pristine W(110), reaction Hf(NMe2)4 → Hf(NMe2)3* + NMe2* (Hf(NMe2)4 = tetrakis(dimethylamido)hafnium) at a full inhibitor layer of (3-aminopropyl)triethoxysilane (bound by APTES → SiC7H18NO2* + C2H5O*; 1.3 per nm²), surface cell area 1.48 nm² | r2SCAN+rVV10 (remark: an unconfirmed saddle; the reference layer relaxed to a lower form) | Bader charge on the reacting W atom in the transition state: 0.34 e | Bader charge on the reacting Hf atom in the transition state: 2.31 e | Bader charge on the reacting N atom in the transition state: -1.16 e